DFT results

crystal & symmetry & method & interband ε2 (3 eV) & interband ε2 (5 eV) \\
\hline
GaPt$_{9}$Zr$_{2}$ & P4/mmm, tetragonal & r2SCAN & 24 & 9.7 \\